Computed values

formula	space group	system	method	result
KNa2Pb3Mg3In3Se12	Imma	(310) surface	DFT (r2SCAN)	specific surface energy 0.3 J/m²
TiTaRe2	R-3m	(01-18) surface	DFT (r2SCAN)	specific surface energy 3.3 J/m²
XeF2	I4/mmm	-	the Bethe-Salpeter equation (on r²SCAN's bands)	BSE-calculated electron–hole binding energy of the lowest-lying spin-singlet exciton 2.616 eV; exciton singlet–triplet splitting 744.4 meV; f_osc (first bright exciton, optimal polarization) 0.9 per nm³; total oscillator strength f_tot of the first bright exciton 0.57 per nm³; energy difference ΔE between the first non-dark singlet state and the lowest singlet state 1596 meV; splitting between the lowest singlet and the lowest bright exciton 1596 meV
Al4GeO8	P4_2/nnm	-	DFT (r2SCAN)	magnetic moment per atom 0.0 μ_B/atom